SrCu2O2 (I41/amd), temperature: 300, bands: hse06, carriers: holes, doping: 19; derived from HSE06 and from r²SCAN's bands fitted to HSE06's (with spin-orbit coupling); calculated SOC-corrected band gap 3.13 eV [measured: band gap 3.3 eV (298 K)]
BaZnH (Cmcm); r²SCAN+rVV10; calculated bandgap energy 0.00 eV
AlMn<sub>2</sub>Si<sub>2</sub>Th (Cmmm, No. 65); r2SCAN meta-GGA; atomic volume 16.4 A^3/atom
NaSb (P4/mmm); r2SCAN meta-GGA; theoretical density 4.68 g/cc; atomization energy per atom 2.22 eV atom⁻¹; Fermi-level density of states 0.291 per eV per atom [measured: NaSb (monoclinic, P21/c): density 4.03 g/cm³ (calculated from crystal structure)]
ErNb3C4 (R-3m); linear response in r²SCAN; total EPC strength 0.97
Cu<sub>2</sub>P (Fm-3m, No. 225); isotropic Eliashberg theory in r²SCAN; isotropic Eliashberg T<sub>c</sub> (r2SCAN) 0.0 K
AlSiTe<sub>3</sub> (P-31m, No. 162); r²SCAN+D4; atomic volume 29.4 A^3/atom
GaPdSi (F-43m, No. 216); DFT-LDA; ΔE<sub>f</sub> -0.40 eV atom⁻¹
Cd2SeBr2 (P-3m1); a calculation of effective masses (r²SCAN on HSE06+D3's structure, without spin-orbit coupling); effective hole mass m<sub>h</sub>* along the direction of smallest mass 0.76 m_e; splitting between the top two valence bands at the VBM 0.00 eV; smallest splitting between the lowest and next conduction bands near the conduction band minimum 1.62 eV; minimum splitting between the top two valence bands near the VBM 0.00 eV
In<sub>2</sub>Se<sub>5</sub> (I4/m, No. 87); HSE06 hybrid DFT; calculated bandgap energy 2.01 eV
BaMo<sub>2</sub>O<sub>8</sub>Pb (I-4, No. 82); r2SCAN meta-GGA; atomic volume 15.8 A^3/atom
BLi<sub>4</sub>N<sub>5</sub> (P2/m, No. 10); r2SCAN meta-GGA; atomic volume 11.2 A^3/atom